First-principles data

crystal & space group & case & method & result \\
\hline
Y$_{3}$Mg & #221 & - & r2SCAN & density of states within about 0.2 eV of the Fermi level 1.436 states/eV per atom; mean Fermi velocity 2.284 10⁵ m/s; Drude plasma energy (mean over directions) 2.924 eV; resistivity times mean free path, ρλ (mean over directions) 15.66 10⁻¹⁶ Ω m² \\
fluorite-type PtSn$_{2}$ & #225 & biaxially strained by +2.4% in the (110) plane, cell otherwise fixed & PBEsol & density of states within about 0.2 eV of the Fermi level 0.376 states/eV per atom; mean Fermi velocity 8.630 10⁵ m/s; energy relative to the unstrained cell 18.11 meV/atom; mean in-plane stress, positive in tension 5.093 GPa \\